DFT results

We ran PBEsol+DMFT on stannite-type CuMn2InSe4 in I-42m (-0.5% uniaxial strain along [110]) and found that its highest long-lived on-site d-electron moment in the paramagnetic (PM) phase is 4.808 μB and its maximum instantaneous local moment of a d shell is 4.828 μB. When Pb2FeSbO6 in Fm-3m is calculated with PBEsol+DMFT (remark: not the ground state), the highest long-lived on-site d-electron moment in the paramagnetic (PM) phase is 4.677 μB and the maximum instantaneous local moment of a d shell is 4.708 μB.